Computed values

[LDA on r2SCAN+rVV10 geometries] Mg in place of Ga at the 180° domain wall on (10-10) in wurtzite GaN, the zigzag inversion boundary IDB*, charge -1, one defect per 197 Å² of wall, wall moving held flat (remark: not checked against measurements): energy barrier for moving the defect-free domain wall over the same wall area = 6.737 eV
[PBEsol on r2SCAN+rVV10 geometries] La-for-Hf substitution at a (011)-plane 90° domain wall with head-to-tail polarization in the Pca2_1 phase of HfO₂, a twin that exchanges b and c, by the operation (a,c,b), charge -1, defect at (0, 0, 0) of the non-polar parent's cell, one defect per 74 Å² of wall, wall moving with oxygen staying in its cation tetrahedron (remark: not checked against measurements): energy barrier for moving the defect-free domain wall over the same wall area = 0.079 eV
[PBEsol on r2SCAN+rVV10 geometries] 180° domain wall on (010) in ferroelectric orthorhombic Pca2_1 Hf₀.₅Zr₀.₅O₂ with N substituted for O at the wall, with the tetragonal pattern kept and the polar layers in register, cations ordered in planes that alternate along c, at -2% biaxial strain across the polar axis, charge -1, defect at (0.25, 0.75, 0.25) of the non-polar parent's cell, 3-fold O site, one defect per 53 Å² of wall, wall moving with oxygen staying in its cation tetrahedron (remark: not checked against measurements): energy barrier for moving the defect-free domain wall over the same wall area = 0.130 eV
[r2SCAN+rVV10] H in place of N at the 180° domain wall on (11-20) in wurtzite AlN, the armchair inversion boundary, charge +2, one defect per 107 Å² of wall, wall moving held flat (remark: not checked against measurements): energy barrier for moving the defect-free domain wall over the same wall area = 2.042 eV
[r2SCAN on r2SCAN+rVV10 geometries] Ta in place of Al at the 180° domain wall on (10-10) in wurtzite AlN, the zigzag inversion boundary IDB*, charge +2, one defect per 185 Å² of wall, wall moving held flat (remark: not checked against measurements): energy barrier for moving the defect-free domain wall over the same wall area = 6.017 eV
[PBEsol on r2SCAN+rVV10 geometries] (Sc_Al, V_N) defect pair at the 180° domain wall parallel to (112̄0) in hexagonal wurtzite AlN, the armchair inversion boundary, charge +1, defect at (0.333, 0.667, 0) and (0.333, 0.667, -0.5) of the non-polar parent's cell, one defect per 107 Å² of wall, wall moving held flat (remark: not checked against measurements): energy barrier for moving the defect-free domain wall over the same wall area = 1.873 eV
[HSE06 on r2SCAN+rVV10 geometries] substitutional N on the O site at the 180° (112̄0) domain wall of LiNbO₃ (R3c), the Y wall, charge -1, defect at (0.875, 0.25, 0.625) of the non-polar parent's rhombohedral cell, one defect per 82 Å² of wall (remark: not checked against measurements): energy barrier for moving the defect-free domain wall over the same wall area = 0.219 eV
[HSE06 on r2SCAN+rVV10 geometries] Sc in place of Hf at the 180° domain wall on (010) in polar orthorhombic (Pca21) Hf0.5Zr0.5O2, with the tetragonal pattern reversed and the polar layers in register, which is locally Pbca, cations ordered in planes that alternate along c, charge -1, defect at (0, 0, 0) of the non-polar parent's cell, one defect per 53 Å² of wall, wall moving with oxygen crossing the cation plane (remark: not checked against measurements): energy barrier for moving the defect-free domain wall over the same wall area = 0.849 eV